DFT results

Formula  Case  Method  Remark  Initial-state Zn 1s core-level binding energy shift relative to the Zn average in the defect-free film [eV]  Initial-state Zn 1s core-level binding energy shift relative to the same atom in the defect-free structure [eV]
amorphous Ga-Zn-O with Ga:Zn = 1:1  Zn atom (bonded to 5 O; to 4 O without the defect; 2.74 Å from the defect) at an O vacancy (charge +2; the missing O was bonded to 4 Zn; nearest metals Zn at 2.3 Å, Zn at 2.5 Å, Zn at 2.7 Å, Zn at 2.7 Å and Ga at 3.3 Å)  r2SCAN  not checked against measurements; a learned potential made the glass; without the cell's charged background, about 0.2 eV higher per unit of positive charge; with the core hole its sign may differ  0.61  0.40
amorphous Ga-Zn-O with Ga:Zn = 1:5  Zn atom (bonded to 4 O; 3.10 Å from the defect) at an O vacancy with one H 2.3 Å away (charge -1; as H on metal; the missing O was bonded to 2 Ga and 1 Zn; the metals nearest to the vacant site are Ga at 1.6 Å, Ga at 1.8 Å, Zn at 2.5 Å, Zn at 2.9 Å and Zn at 3.3 Å)  r2SCAN  not checked against measurements; a learned potential made the glass; metals trap two of the electrons, and in HSE06 such forms are almost never as stable as charge +1; without the cell's charged background, about 0.2 eV higher per unit of positive charge; with the core hole its sign may differ  0.00  -0.17
amorphous indium gallium zinc oxide with an atomic ratio of In:Ga:Zn = 2:3:1  Zn atom (bonded to 5 O; 3.39 Å from the defect) at an O vacancy (charge 0; the missing O was bonded to 3 In; nearest metals In at 1.8 Å, In at 2.0 Å, In at 2.5 Å, Zn at 3.4 Å and Ga at 3.5 Å)  r2SCAN  not checked against measurements; a learned potential made the glass; with the core hole its sign may differ  -0.44  0.17
amorphous Ga-Zn-O with Ga:Zn = 1:2  Zn atom (bonded to 4 O; 2.60 Å from the defect) at interstitial H (charge -1; as a hydroxyl; nearest metals Zn at 2.5 Å, Ga at 2.5 Å, Zn at 2.6 Å, Ga at 2.7 Å and Zn at 2.8 Å)  r2SCAN  not checked against measurements; a learned potential made the glass; it may ionize in a larger cell; metals trap two of the electrons, and in HSE06 such forms are almost never as stable as charge +1; without the cell's charged background, about 0.2 eV higher per unit of positive charge; with the core hole its sign may differ  -0.25  0.26
amorphous Ga-Zn-O with Ga:Zn = 2:1  Zn atom (bonded to 4 O; to 3 O without the defect; 3.93 Å from the defect) at an O vacancy holding one H (charge +1; as H on metal; the missing O was bonded to 2 Ga and 1 Zn; nearest metals Ga at 1.7 Å, Zn at 3.0 Å, Ga at 3.0 Å, Ga at 3.2 Å and Ga at 3.5 Å)  r2SCAN  not checked against measurements; a learned potential made the glass; includes a lasting rearrangement of the glass; without the cell's charged background, about 0.2 eV higher per unit of positive charge; with the core hole its sign may differ  0.01  -0.33
amorphous In-Ga-Zn oxide (In:Ga:Zn = 1:3:6)  Zn atom (bonded to 4 O; 2.55 Å from the defect) at interstitial H (charge +1; as a hydroxyl; nearest metals Ga at 2.5 Å, Zn at 2.6 Å, In at 3.0 Å, Zn at 3.0 Å and Zn at 3.1 Å)  r2SCAN  not checked against measurements; a learned potential made the glass; without the cell's charged background, about 0.2 eV higher per unit of positive charge; with the core hole its sign may differ  0.02  0.38
amorphous In-Zn-O with In:Zn = 1:5  Zn atom (bonded to 4 O; 2.50 Å from the defect) at an O vacancy (charge +2; the missing O was bonded to 1 In and 3 Zn; nearest metals Zn at 2.2 Å, In at 2.3 Å, Zn at 2.3 Å, Zn at 2.5 Å and Zn at 3.3 Å)  r2SCAN  not checked against measurements; a learned potential made the glass; without the cell's charged background, about 0.2 eV higher per unit of positive charge; with the core hole its sign may differ  0.06  0.02
amorphous In-Ga-Zn oxide (In:Ga:Zn = 1:1:4)  Zn atom (bonded to 5 O; 2.43 Å from the defect) at interstitial H (charge +1; as a hydroxyl; nearest metals Zn at 2.4 Å, Zn at 2.4 Å, Zn at 2.4 Å, Zn at 2.6 Å and In at 2.7 Å)  r2SCAN  not checked against measurements; a learned potential made the glass; includes a lasting rearrangement of the glass; without the cell's charged background, about 0.2 eV higher per unit of positive charge; with the core hole its sign may differ  -0.47  0.10
amorphous In-Zn-O with In:Zn = 1:3  Zn atom (bonded to 4 O and 1 H; to 4 O without the defect; 1.93 Å from the defect) at interstitial H (charge -1; as H on metal; nearest metals Zn at 1.6 Å, Zn at 1.9 Å, In at 2.2 Å, Zn at 3.0 Å and Zn at 3.1 Å)  r2SCAN  not checked against measurements; a learned potential made the glass; usually not the lowest form at this charge; without the cell's charged background, about 0.2 eV higher per unit of positive charge; with the core hole its sign may differ  -0.01  0.08
amorphous In-Ga-Zn oxide (In:Ga:Zn = 2:1:3)  Zn atom (bonded to 4 O; 3.85 Å from the defect) at an O vacancy holding two H (charge 0; as two H on metals; the missing O was bonded to 3 In and 1 Zn; nearest metals In at 2.0 Å, Zn at 2.3 Å, In at 2.5 Å, In at 2.5 Å and Zn at 2.6 Å)  r2SCAN  not checked against measurements; a learned potential made the glass; with the core hole its sign may differ  -0.08  0.01
amorphous In-Zn-O with In:Zn = 2:1  Zn atom (bonded to 4 O; 2.89 Å from the defect) at interstitial H (charge +1; as a hydroxyl; nearest metals In at 2.6 Å, In at 2.6 Å, In at 2.7 Å, Zn at 2.8 Å and Zn at 2.9 Å)  r2SCAN  not checked against measurements; a learned potential made the glass; without the cell's charged background, about 0.2 eV higher per unit of positive charge; with the core hole its sign may differ  0.47  0.19
amorphous In-Zn-O with In:Zn = 1:2  Zn atom (bonded to 4 O; 3.87 Å from the defect) at an O vacancy with two H 4.3 Å away (charge 0; as two H on metals; the missing O was bonded to 4 In; the metals nearest to the vacant site are In at 2.2 Å, In at 2.7 Å, In at 2.7 Å, In at 2.9 Å and Zn at 3.0 Å)  r2SCAN  not checked against measurements; a learned potential made the glass; includes a lasting rearrangement of the glass; with the core hole its sign may differ  -0.23  -0.42
amorphous In-Ga-Zn oxide (In:Ga:Zn = 5:1:6)  Zn atom (bonded to 4 O; 2.58 Å from the defect) at interstitial H (charge -1; as a hydroxyl; nearest metals Zn at 2.6 Å, In at 2.7 Å, Ga at 2.8 Å, In at 2.9 Å and In at 2.9 Å)  r2SCAN  not checked against measurements; a learned potential made the glass; it may ionize in a larger cell; metals trap two of the electrons, and in HSE06 such forms are almost never as stable as charge +1; without the cell's charged background, about 0.2 eV higher per unit of positive charge; with the core hole its sign may differ  0.02  0.17
amorphous Ga-Zn-O with Ga:Zn = 5:1  Zn atom (neighbours O at 1.91, 1.93, 2.00 and 2.03 Å; nearest metal Ga at 2.84 Å; 2.54 Å from the defect) at an O vacancy (charge +2; the missing O was bonded to 3 Ga and 1 Zn; nearest metals Ga at 1.9 Å, Ga at 2.3 Å, Zn at 2.5 Å, Ga at 2.8 Å and Ga at 3.0 Å)  r2SCAN  not checked against measurements; a learned potential made the glass; includes a lasting rearrangement of the glass; without the cell's charged background, about 0.2 eV higher per unit of positive charge; with the core hole its sign may differ  -0.14  -0.32
amorphous indium gallium zinc oxide with an atomic ratio of In:Ga:Zn = 1:1:2  Zn atom (bonded to 4 O; 2.46 Å from the defect) at interstitial H (charge -1; as a hydroxyl; nearest metals Ga at 2.3 Å, Zn at 2.5 Å, Ga at 2.5 Å, Ga at 2.8 Å and Zn at 3.0 Å)  r2SCAN  not checked against measurements; a learned potential made the glass; metals trap two of the electrons, and in HSE06 such forms are almost never as stable as charge +1; includes a lasting rearrangement of the glass; without the cell's charged background, about 0.2 eV higher per unit of positive charge; with the core hole its sign may differ  -0.40  -0.62